MACE-MPA-0 (machine-learned potential) predicts that NiAs-type MoN [P63/mmc] (remark: without LO-TO splitting) has a highest zone-center phonon of 374 cm⁻¹. PBE predicts that K2CaNI [P4/mmm, tetragonal] (remark: without LO-TO splitting) has a highest zone-center phonon of 366 cm⁻¹. MACE-MPA-0 (machine-learned potential) gives NbMo [Cmmm, orthorhombic] (-3% (001) biaxial strain) (remark: without LO-TO splitting) a highest zone-center phonon of 228 cm⁻¹. PBEsol predicts that In2GaAs3 [I-4m2, tetragonal] (remark: without LO-TO splitting) has a highest zone-center phonon of 238 cm⁻¹. rev-vdW-DF2 gives 1T-titanium diselenide (remark: without LO-TO splitting) a highest zone-center phonon of 297 cm⁻¹. PBE predicts that IrCu [P-6m2] (+0.75% biaxial strain in the (0001) plane) (remark: without LO-TO splitting) has a highest zone-center phonon of 248 cm⁻¹. PET-MAD-S 1.6 (machine-learned potential) gives Ag2ZnSnS4 [Pmn21] (remark: without LO-TO splitting) a highest zone-center phonon of 337 cm⁻¹. MACE-MPA-0 (machine-learned potential) gives Sc5In2N7 [R-3m] (remark: without LO-TO splitting) a highest zone-center phonon of 589 cm⁻¹.